First-principles data

Ta substituting for W in Nb5WC3 (space group P3m1) (1 in 4) was studied in rVV10 (remark: doubtful: it includes the strain energy of another functional's geometry), where its ΔE_sub equals -0.85 eV.
Cu substituting for Co (site 2 of 3) in Y2FeCo3Si4 (space group P-4m2) (1 in 12) was studied in HSE06, where its ΔE_sub equals 0.86 eV.